{"formula": "reaction CpH* → (Cp)* + H* on Ni-terminated δ-Ni2Si(100) (axes b < a < c) precovered with 15.3 Si per nm²", "case": "periodic surface cell of 1.05 square nanometres", "xc": "harmonic transition-state theory on RPBE//rev-vdW-DF2", "log10 k_fwd (s⁻¹) at 200 °C": 3.9, "log10 k_fwd (s⁻¹) at 300 °C": 5.7, "log10 k_fwd (s⁻¹) at 400 °C": 7.0, "log10 of the probability of reaction per surface impingement from the gas at 300 °C": -10.3}
{"formula": "wurtzite AlN", "sg": "P63mc, no. 186", "case": "Ti replacing Al neighboring Sc replacing Al, charge 0, spin 1/2, about Cs symmetry, nucleus: Ti with 4 N at 1.96 to 2.04 Å, part of the defect and with the most spin", "xc": "r2SCAN on HSE06 geometries", "spin-up minus spin-down electron count in the atom's Voronoi cell [electrons]": 0.789}
{"formula": "HfO2/SiO2 (IL)/Si(001)", "case": "Hf atom (bonded to 5 O at 1.96 to 2.82 Å and 1 Si at 3.02 Å; 1.9 Å from the defect's centre; 0.6 Å into the amorphous SiO2 from the SiO2/HfO2 interface nearest the channel's upper face) at an O vacancy (charge 0; 0.1 Å into the amorphous SiO2 from the SiO2/HfO2 interface nearest the channel's upper face) in a stack", "xc": "HSE06", "remark": "one small model of the interface", "hafnium partial atomic charge (IAO scheme, ground state) [e]": 1.54}
{"formula": "RuAl", "sg": "Pm-3m, no. 221", "case": "vacancy-mediated migration of Cd, substituting for Al, as a complex with a vacant Al site", "xc": "r²SCAN", "remark": "a structure wasn't relaxed in its final electronic state", "Q_B(Cd, TS) from Bader charge analysis [e]": 0.18, "magnetic moment of Cd at the transition state [μ_B]": 0.01, "defect relaxation volume in the saddle-point configuration [Å³]": 7.8, "minimum Cd-Ru distance at the transition state [Å]": 2.63, "minimum Cd-Al distance at the transition state [Å]": 2.95}
{"formula": "amorphous InGaZnO4 (cooled at 3 K/ps)", "case": "Ga atom (bonded to 5 O at 1.86 to 2.00 Å), defect-free, quenched sample 6", "xc": "r2SCAN with semicore states", "remark": "such values missed their lab check; a learned potential made the glass", "⁷¹Ga quadrupole coupling constant (C_Q) [MHz]": -7.5}
{"formula": "4H-SiC (P63mc) with a substitutional V concentration of 1.3×10²¹/cm³ (2.78% of Si lattice sites)", "case": "periodic array of neutral dopants, site beside 4 C (quasi-cubic), at the undoped r2SCAN lattice, second-lowest competing form, moved to the site beside 4 C (hexagonal), site symmetry 3m", "xc": "r²SCAN", "remark": "not checked against measurements", "energy relative to the preferred form with site symmetry m [eV]": 0.13, "mean V nearest-neighbour bond length [Å]": 1.961, "shortest V nearest-neighbor distance [Å]": 1.960, "longest bond length around V [Å]": 1.964, "displacement of the V atom from its ideal lattice site [Å]": 0.01, "mag. moment/dopant [μ_B]": 1}
{"formula": "OH-terminated β-Ga2O3(010) with 5.8 terminal and 5.8 bridging hydroxyls per nm²", "case": "surface O atom (bonded to 2 Ga, and to Mg of the adsorbate; 1.8 Å below the adsorbate-free surface's top heavy atom) beside the adsorbed product of the step O-H* + MgCp2 → O-Mg(C5H5)* + CpH, surface coverage 0.73 nm⁻²", "xc": "r2SCAN+rVV10", "remark": "the product may have lower forms", "min. O-Ga bond distance [Å]": 1.80, "longest O–Ga bond length [Å]": 1.88, "distance from surface O to the bonded Mg atom of the adsorbate [Å]": 1.98}
{"formula": "(110) face of tungsten, initially clean, with 14.2 O per nm² added", "case": "one impact of a neutral 15 eV Ar atom, incident along the normal, aimed at a point 0.1 Å from the middle of the widest gap between the top atoms, on a line that passes 1.47 Å from O 1.2 Å above the top and 1.59 Å from O 1.2 Å above the top, slab at 0 K, depths below the host's highest atom, negative above it", "xc": "r2SCAN molecular dynamics", "remark": "one trajectory, not a mean", "ΔPE at 235.3 fs [eV]": 5.43}